Computed values

RPBE run on HfZrO4 (Pmmn), (010) surface, 7.2 Å film finished: VBM depth below vacuum = 5.82 eV
LAK run on galena (lead sulfide) (Fm-3m), (001) face, film thickness 8.9 Å finished: VBM depth below vacuum = 4.65 eV [expt.: PbS (Fm-3m): ionisation energy 5 eV (photoemission threshold)]
PBE run on orthorhombic Hf₂TiC₃ (001) (Immm), film thickness 4.8 Å finished: mean density of states in a window of roughly ±0.2 eV centred on EF = 0.448 states/eV per atom
PBE run on tetragonal ruthenium dioxide (001) (P4₂/mnm), film thickness 6.2 Å (remark: doubtful: it includes the strain energy of another functional's geometry) finished: γ_surf = 1.73 J/m^2
PET-OMat-S+D3(BJ) (machine-learned potential) run on LiScS2 (R-3m) finished: mean atomic volume = 17.0 Å³/atom
rVV10 run on monoclinic W₂MoS₆ (Cm), freestanding sheet, 1L nanosheet finished: VBM depth below vacuum = 5.94 eV
HSE06 run on rhombohedral Mg₂CdZnS₄ (R3m), Cl dopant on a S site (next to 3 Mg and 1 Zn), on 1 of 16 sublattice sites finished: calculated largest eigenvalue gap in the neighborhood of the Fermi level = 2.203 eV, calculated occupied-unoccupied gap = 0.000 eV
LDA run on VNbO4 (P-421m), (100) surface, 9.4 Å film finished: mean density of states in a window of roughly ±0.2 eV centred on EF = 0.486 states/eV per atom, spin polarisation of the electronic states near the Fermi level = 70.01 %, maximum site-projected spin moment = 1.739 Bohr magnetons
PBE+D4 run on La2C3 (I-43d), neutral La vacancy, 40-atom cell finished: mean density of states in a window of roughly ±0.4 eV centred on EF = 0.505 states/eV per atom
MS2 run on cubic BaPbTiSnO₆ (F-43m) (remark: doubtful) finished: mh* (harmonic average over directions) = 1.642 m_e
PBE+D3(BJ) run on rhombohedral BiSbTe₃ (R3m), freestanding sheet, 2L finished: average nearest-neighbor distance = 3.057 Å, thickness between the outermost atoms = 17.56 Å, average interlayer distance d = 10.09 Å
PBEsol run on trigonal GeSi₂ (11-20) (P3m1), slab thickness 7.8 Å, H-passivated finished: centre-to-centre vertical distance between the film's highest and lowest atoms other than hydrogen = 5.857 Å, shortest distance between non-H atoms = 2.342 Å
PET-MAD-S 1.6 (machine-learned potential) run on orthorhombic Nb₂AsP (Imm2) finished: B0 = 163 GPa
PBEsol run on orthorhombic hafnium nitride (Immm) finished: lattice parameter along the a axis = 3.175 Å, length of lattice vector b = 3.176 Å, c lattice constant = 4.488 Å, density = 14.12 g/cm³, average nearest-neighbor distance = 2.244 Å, avg. distance from Hf to its 6 NNs = 2.245 Å [expt.: HfN (Fm-3m): density 14 g/cm³]
HSE06@PBE run on orthorhombic Cs₂Au₂Br₃Cl₃ (110) (Fmm2), film thickness 8.0 Å (remark: doubtful: the k-mesh, or the interpolation on it, may be too coarse) finished: calculated minimum direct energy gap = 2.412 eV
LDA run on tetragonal TaMoN (100) (P4/nmm), film thickness 4.6 Å finished: vacuum work function = 4.03 eV